Task: estimate the r²SCAN+rVV10 result for trigonal LaAuZnAs2 [P3m1].
Answer: particle elongation (Gibbs–Wulff construction) 1, flatness of the equilibrium crystal shape 1, largest {hkl} Wulff area fraction 83 %, weighted surface energy γ̄ (Wulff shape) 0.594 J m⁻², nanoparticle formation energy (size 5 nm) -0.685 eV/atom and sphericity of the Wulff shape 0.85